Calculated properties

| Formula | Space group | Theory | ΔE_mix vs. F-43m PtGaGe and F-43m PtAlGe [meV/atom] |
|---|---|---|---|
| Pt2AlGaGe2 | P-4m2 | MS-B86bl | -0.871 |
| Pt4Al3GaGe4 | P-43m | r²SCAN+SOC | -0.506 |